DFT results

The reaction OH* + APTES → C9H22NO3Si* + H2O (APTES = (3-aminopropyl)triethoxysilane) on a-SiO₂ slab with 4.1 surface OH per nm² (1.45 nm² of surface per supercell) was studied in r2SCAN+rVV10 (remark: one patch of a glass that a learned potential made; the slab has a lower form), where its Bader partial charge on the reacting Si atom in the transition-state structure equals 3.30 e, its Bader partial charge on the reacting O atom in the transition-state structure equals -1.30 e, its Bader partial charge on the reacting N atom in the transition-state structure equals -1.49 e and its Bader partial charge on the reacting H atom in the transition-state structure equals 0.57 e.